First-principles data

amorphous InGaZnO4 (cooled at 3 K/ps), O atom (neighbours Ga at 1.88 Å (which has 4 O), Ga at 1.94 Å (4 O), Zn at 2.18 Å (4 O), In at 2.31 Å (5 O); 2.68 Å from the defect) at an O vacancy (charge +2; the missing O was bonded to 1 In, 2 Ga and 1 Zn; nearest metals In at 2.2 Å, Zn at 2.4 Å, Ga at 2.5 Å, Ga at 2.8 Å and In at 3.1 Å) by r2SCAN meta-GGA (remark: such values missed their lab check; a learned potential made the glass) -> ¹⁷O quadrupolar coupling constant C_Q -3.67 MHz, quadrupole asymmetry parameter η 0.71
amorphous mixed oxide of indium, gallium and zinc in the atomic proportions 1:1:4, O atom (bonded to 1 In, 1 Ga and 2 Zn; 3.73 Å from the defect) at an O vacancy (charge +2; the missing O was bonded to 2 In, 1 Ga and 1 Zn; nearest metals In at 1.9 Å, Zn at 2.0 Å, Ga at 2.4 Å, In at 2.6 Å and Zn at 3.2 Å) by HSE06 on r2SCAN geometries (remark: such values missed their lab check; a learned potential made the glass) -> ¹⁷O quadrupolar coupling constant C_Q 3.01 MHz
a-GaZnO (Ga:Zn = 1:2), O atom (bonded to 1 Ga and 3 Zn at 1.82 to 2.40 Å), quenched sample no. 1, free of defects by HSE06 on r2SCAN geometries (remark: such values missed their lab check; a learned potential made the glass) -> ¹⁷O quadrupolar coupling constant C_Q 3.57 MHz
amorphous In-Zn oxide (In:Zn = 1:5), O atom (bonded to 1 In and 4 Zn; to 1 In and 3 Zn without the defect; 3.99 Å from the defect) at interstitial H (charge -1; as H on metal; nearest metals Zn at 1.6 Å, Zn at 1.9 Å, Zn at 2.4 Å, Zn at 2.4 Å and Zn at 2.9 Å) by LAK on r2SCAN geometries (remark: such values missed their lab check; a learned potential made the glass; usually not the lowest form at this charge) -> ¹⁷O quadrupolar coupling constant C_Q 2.11 MHz
amorphous In-Ga-Zn oxide (In:Ga:Zn = 2:1:1), O atom (bonded to 1 In, 1 Ga and 2 Zn; 2.85 Å from the defect) at an O vacancy holding two H (charge +2; as one H on metal and a hydroxyl; the missing O was bonded to 2 In and 2 Zn; nearest metals Zn at 1.9 Å, In at 2.2 Å, In at 2.2 Å, Zn at 2.6 Å and Zn at 3.5 Å) by LAK on r2SCAN geometries (remark: such values missed their lab check; a learned potential made the glass) -> ¹⁷O quadrupolar coupling constant C_Q -2.25 MHz
amorphous mixed oxide of indium, gallium and zinc in the atomic proportions 1:1:2, O atom (bonded to 1 In and 3 Zn at 2.02 to 2.17 Å), quenched sample no. 2, free of defects by r2SCAN with semicore states (remark: such values missed their lab check; a learned potential made the glass) -> ¹⁷O quadrupolar coupling constant C_Q 1.69 MHz
amorphous Ga-Zn oxide (Ga:Zn = 5:1), O atom (bonded to 4 Ga; to 3 Ga without the defect; 3.47 Å from the defect) at an O vacancy holding one H (charge -1; as H on metal; the missing O was bonded to 3 Ga; nearest metals Ga at 1.5 Å, Ga at 1.7 Å, Ga at 2.1 Å, Ga at 3.2 Å and Ga at 3.4 Å) by LAK on r2SCAN geometries (remark: such values missed their lab check; a learned potential made the glass; metals trap two of the electrons, and in HSE06 such forms are almost never as stable as charge +1) -> ¹⁷O quadrupolar coupling constant C_Q -2.68 MHz
amorphous In-Ga-Zn oxide (In:Ga:Zn = 1:4:1), O atom (bonded to 1 In and 2 Ga; 2.85 Å from the defect) at an O vacancy holding one H (charge +1; as H on metal; the missing O was bonded to 1 In and 2 Ga; nearest metals Ga at 1.9 Å, In at 2.5 Å, Ga at 2.9 Å, Ga at 2.9 Å and Ga at 3.3 Å) by HSE06 on r2SCAN geometries (remark: such values missed their lab check; a learned potential made the glass) -> ¹⁷O quadrupolar coupling constant C_Q 4.60 MHz
amorphous mixed oxide of indium, gallium and zinc in the atomic proportions 2:1:3, O atom (bonded to 1 In, 1 Ga and 2 Zn; 3.56 Å from the defect) at interstitial H (charge +1; as a hydroxyl; nearest metals Zn at 2.5 Å, In at 2.7 Å, In at 2.7 Å, In at 2.7 Å and Zn at 2.9 Å) by r2SCAN meta-GGA (remark: such values missed their lab check; a learned potential made the glass; includes a lasting rearrangement of the glass) -> ¹⁷O quadrupolar coupling constant C_Q -3.02 MHz, quadrupole asymmetry parameter η 0.78
a-InZnO (In:Zn = 1:3), O atom (bonded to 4 Zn; 2.72 Å from the defect) at interstitial H (charge -1; as H on metal; nearest metals Zn at 1.7 Å, Zn at 1.7 Å, Zn at 2.5 Å, Zn at 2.7 Å and Zn at 2.8 Å) by LAK on r2SCAN geometries (remark: such values missed their lab check; a learned potential made the glass; usually not the lowest form at this charge) -> ¹⁷O quadrupolar coupling constant C_Q 1.37 MHz
a-InGaO (In:Ga = 1:1), O atom (bonded to 1 In and 2 Ga at 1.84 to 2.17 Å), quenched sample no. 1, free of defects by HSE06 on r2SCAN geometries (remark: such values missed their lab check; a learned potential made the glass) -> ¹⁷O quadrupolar coupling constant C_Q 4.93 MHz
amorphous In-Ga-Zn oxide (In:Ga:Zn = 2:3:1), O atom (bonded to 1 In, 1 Ga and 2 Zn; 2.75 Å from the defect) at an O vacancy holding one H (charge +1; as H on metal; the missing O was bonded to 1 In and 2 Ga; nearest metals Ga at 1.8 Å, In at 2.2 Å, Ga at 2.9 Å, Ga at 3.4 Å and Ga at 3.6 Å) by r2SCAN meta-GGA (remark: such values missed their lab check; a learned potential made the glass; includes a lasting rearrangement of the glass) -> ¹⁷O quadrupolar coupling constant C_Q 4.53 MHz, quadrupole asymmetry parameter η 0.23